Computed values

formula  system  functional  remark  result
bare (0001) face of cobalt  MoO2Cl2 adsorbed on a full inhibitor layer of (dimethylamino)trimethylsilane (bound by SiMe3(NMe2) → SiC5H14N* + ½ H2; 2.0 per nm²), less one molecule per cell,, 1.47 nm² cell  transition-state theory on rev-vdW-DF2//r²SCAN+rVV10  not checked against measurements; with estimated vibrations  Arrhenius activation energy of molecular desorption (400 °C) 2.36 eV; log10 of the rate constant of molecular desorption in s⁻¹ (250 °C) -5.6; log10 of the rate constant of molecular desorption in s⁻¹ (400 °C) -0.5; log10 of the rate constant of molecular desorption in s⁻¹ (550 °C) 2.7
gaseous Al(CH3CH(CH2)CH3)2Br  10 Pa in 100 Pa of N2  unimolecular rate theory on ωB97M-V//PBE0-D3(BJ)  this method missed its lab check on main-group rates  log10 of the total one-step unimolecular decomposition rate in s⁻¹ (100 °C) -3.3; log10 of the total one-step unimolecular decomposition rate in s⁻¹ (200 °C) 0.2; log10 of the total one-step unimolecular decomposition rate in s⁻¹ (300 °C) 2.4; log10 of the total one-step unimolecular decomposition rate in s⁻¹ (400 °C) 4.0; temperature at which the total one-step unimolecular decomposition rate reaches 0.01 s⁻¹ 130 °C
bare Si(100), with buckled dimers (p(2×2)) versus methylated amorphous SiO2 (a model of SiOCH), with 2.8 Si-CH3 and 1.4 OH per nm²  initial uptake of SiCl4 with no inhibitor, precursor at 10 Pa  transition-state theory on optB88-vdW//r²SCAN+rVV10 (no better than guessing on published processes)  r2SCAN+rVV10 missed its lab check on sticking probabilities; first steps on ideal surfaces, not a film's selectivity; one patch of a glass that a learned potential made; the slab may have a lower form; this approach missed its lab check on selectivity; uptake on bare Si may be too low  log10 of the uptake rate on bare Si over that on SiOCH (400 °C) 5.6; log10 of the uptake rate on bare Si over that on SiOCH (500 °C) 5.0; log10 of the uptake rate on bare Si over that on SiOCH (600 °C) 3.7
bare Cu(111)  reaction PhPO3H2 → C6H6O3P* + H* (by O-H scission; PhPO3H2 = phenylphosphonic acid), 0.88 nm² cell  RPBE//r²SCAN+rVV10  not checked against measurements  reaction energy (from the separated reactants to the adsorbed products) 0.44 eV
interstitial O inside the layer in free-standing monolayer 2H-MoTe2  -  HSE06 hybrid DFT  such sites, shapes and spins missed their lab check  net spin moment (charge +1) 1 μB; distance from the O atom to its nearest neighbour, Mo (charge +1) 2.11 Å; Bader charge of the O atom (charge +1) -1.08 e; net spin moment (charge 0) 0.0 μB; distance from the O atom to its nearest neighbour, Mo (charge 0) 2.07 Å; Bader charge of the O atom (charge 0) -1.21 e
otherwise H-covered Si(001)-2×1 with rebonded SB steps  reaction CH3* + H* → CH4(g) (recombinative desorption) at the two atoms of the upper terrace's last dimer (Ge-CH3 and Ge-H), 4.73 nm² cell  transition-state theory on rev-vdW-DF2//r²SCAN+rVV10  r2SCAN+rVV10 missed its lab check on barriers  log10 of the rate constant of crossing the barrier in s⁻¹ (400 °C) -2.1; log10 of the rate constant of crossing the barrier in s⁻¹ (600 °C) 1.5; log10 of the rate constant of crossing the barrier in s⁻¹ (800 °C) 3.8; log10 of the rate constant of crossing the barrier in s⁻¹ (1000 °C) 5.3
CH₂C/HfSi(210) (Si termination, lattice parameters b < c < a)  -  RPBE//rev-vdW-DF2  the same calculation in rev-vdW-DF2 missed its lab check  formation energy (against CH4(g) and H2(g)) 2.77 eV
surface-bound CN on the mixed N/Ti-terminated (100) plane of TiN  1.07 nm² cell  rev-vdW-DF2  -  work function (11.2 per nm²) 9.00 eV; mean Bader charge per adsorbate (11.2 per nm²) -0.48 e
CH3OH adsorbed on Si-terminated NbSi2(10-12)  -  detailed balance with unit sticking on rev-vdW-DF2  this method missed its lab check on binding energies  log10 of the desorption rate constant in s⁻¹ (200 °C) 10.4; log10 of the desorption rate constant in s⁻¹ (300 °C) 11.3; log10 of the desorption rate constant in s⁻¹ (400 °C) 12.0
Pca2₁ Hf₀.₂₅Zr₀.₇₅O₂ with an uncompensated oxygen-vacancy concentration of 3.12% of the O sublattice  stress-free, one quasi-random Zr24Hf8O62 cell, single domain, axis 1 the long one and 3 along the polarization as counted from fluorite  HSE06 hybrid DFT  not checked against measurements  elastic constant C44 91 GPa; elastic constant C55 85 GPa; elastic constant C66 126 GPa
α-CaF₂  W atom occupying a Ca lattice site  DD-RSH-CAM  spin-orbit coupling matters here, and is left out; less sure for a partly filled d or f shell; the carriers may be the host's own; a charge may not be stable; the host's gap may be too wide  transition level above valence band (+4/+3) 4.03 eV; transition level below conduction band (+4/+3) 9.31 eV
Mo-site Au in free-standing 2H-MoSe₂ single layer  -  r²SCAN+rVV10  such values missed their lab check  transition level above valence band (0/-1) 1.15 eV; transition level below conduction band (0/-1) 0.42 eV; transition level relative to the vacuum level (0/-1) -4.43 eV; transition level above valence band (-1/-2) 1.94 eV; transition level below conduction band (-1/-2) -0.37 eV; transition level relative to the vacuum level (-1/-2) -3.64 eV
ferroelectric orthorhombic HfO₂  F–Si defect pair (F_O–Si_Hf), in its lowest form at each charge  r2SCAN meta-GGA  not checked against measurements  lowest principal value of the elastic dipole (positive if it expands the crystal) (charge +1, Fermi level at the valence band top) -0.6 eV; middle principal value of the elastic dipole (positive if it expands the crystal) (charge +1, Fermi level at the valence band top) 9.2 eV; highest principal value of the elastic dipole (positive if it expands the crystal) (charge +1, Fermi level at the valence band top) 9.6 eV
H₃O⁺-assisted cleavage of the Si–O bond by HF in water for the Si(OH)F₂-OSiH₃ cluster model of SiO₂  3 further explicit waters, etchant at 1 mol/L, its parts already together, associative path  LC-ωPBE-D3(BJ)/SMD//B3LYP-D4  this method missed its lab check  Gibbs energy of the reactant complex relative to the separated reactants (25 °C) 29.4 kJ/mol; Gibbs energy of the first transition state relative to the separated reactants (Si-F forms and H transfer, 25 °C) 53.3 kJ/mol; Gibbs energy of the first intermediate relative to the separated reactants (adduct, 25 °C) 29.4 kJ/mol; Gibbs energy of the second transition state relative to the separated reactants (H transfer, 25 °C) 34.4 kJ/mol; Gibbs energy of the second intermediate relative to the separated reactants (adduct, 25 °C) 26.9 kJ/mol; Gibbs energy of the third transition state relative to the separated reactants (Si-O breaks, 25 °C) 42.4 kJ/mol
layer of adsorbed CH₃C on Si-terminated ZrSi₂(021) (lattice parameters c < a < b)  0.92 nm² cell  rev-vdW-DF2  lies above a mixture of thinner and denser layers in rev-vdW-DF2  work function (7.6 per nm²) 3.75 eV; mean Bader charge per adsorbate (7.6 per nm²) -1.51 e
wet-etch step in which aqueous F⁻ breaks the Al-O bond of the Al₂O₃ cluster model Al(OH)F(H₂O)-OAl(OH)₂(H₂O)  3 further explicit waters, etchant at 1 mol/L, a path on which the metal first binds the new group  r²SCAN-D4/SMD//B3LYP-D4  this method missed its lab check; includes the metal's uptake of water; the metal may hold too few waters; forms with a further bridge, which can be much lower, were left out  Gibbs energy of the reactant complex relative to the separated reactants (25 °C) -15.7 kJ/mol; Gibbs energy of the first transition state relative to the separated reactants (Al-F forms and H transfer, 25 °C) -5.9 kJ/mol; Gibbs energy of the intermediate relative to the separated reactants (with the bond whole and a new group other than water on the metal, 25 °C) -48.0 kJ/mol; Gibbs energy of the second transition state relative to the separated reactants (Al-O breaks, 25 °C) -21.3 kJ/mol; Gibbs energy of the product complex relative to the separated reactants (25 °C) -35.4 kJ/mol
bare (001) face of TiSi₂ in the C54 structure (Strukturbericht notation)  MoO2Cl2 adsorbed on a full inhibitor layer of acetic acid (bound by AcOH → C2H3O2* + H*; 3.2 per nm²), less one molecule per cell,, 1.57 nm² cell  optB88-vdW//r²SCAN+rVV10  not checked against measurements; its electronic state is in doubt; the slab has a lower form  molecular adsorption energy (negative if bound) -2.96 eV
the gas-phase dissociative ionization e⁻ + MoFCl4 → MoFCl3 + Cl⁺ + 2 e⁻  -  PBE0-D3(BJ)//ωB97X-D3(BJ)  not checked against measurements  thermochemical threshold energy at 0 K 15.07 eV
Mo_2 cluster on monolayer MoS₂  lowest form found, unreacted with the surface  rev-vdW-DF2  the same calculation in r2SCAN+rVV10 missed its lab check; rests on an intact structure that is metastable against reacting with the surface  binding energy per atom against isolated adatoms (positive if bound) 1.30 eV; energy to detach one atom as an isolated adatom 2.59 eV; energy per atom relative to the bulk metal 3.76 eV; binding energy per atom against free atoms (positive if bound) 3.00 eV
gaseous HfCl3(StBu)  name: (tert-butanethiolato)trichlorohafnium  ωB97M-V without VV10//ωB97X-D3(BJ)  not checked against measurements  mean static electronic polarizability 22.7 Å³
amorphous In-Ga-Zn oxide (In:Ga:Zn = 2:2:1)  O atom (bonded to 2 Ga and 1 Zn; 3.62 Å from the defect) at interstitial H (charge -1; as H on metal; nearest metals In at 1.7 Å, Ga at 2.5 Å, Ga at 2.6 Å, Ga at 3.3 Å and Ga at 3.3 Å)  r2SCAN meta-GGA  such values missed their lab check; a learned potential made the glass; the structure isn't a minimum in HSE06; usually not the lowest form at this charge  quadrupole coupling C_Q of ¹⁷O 5.54 MHz; field-gradient asymmetry η 0.25
Zn and Si co-doped wurtzite GaN (4.17% and 4.17% of cation sites, respectively)  stress-free, one quasi-random Ga44Zn2Si2N48 cell, single domain  HSE06 hybrid DFT  the same calculation in r2SCAN+rVV10 missed its lab check  piezoelectric constant d33 2.6 pm/V; piezoelectric constant d31 -1.3 pm/V; piezoelectric constant d15 -2.9 pm/V; piezoelectric constant d33,f of a clamped film (along c) 1.91 pm/V
*SiH₂I → *SiHI + *H on Mo₅Si₃(110) (Si-terminated)  -  r²SCAN+rVV10//rev-vdW-DF2  the same calculation in rev-vdW-DF2 missed its lab check  activation barrier from the adsorbed reactant 0.76 eV
Ir(111) (clean surface)  ordered monolayer of the thiol C8H18S (R-SH → RS* + ½ H2, R = octyl), 4.49 molecules per nm², 2 per cell  r²SCAN+rVV10 on rev-vdW-DF2 geometries  not checked against measurements  work function of the uncoated surface 5.64 eV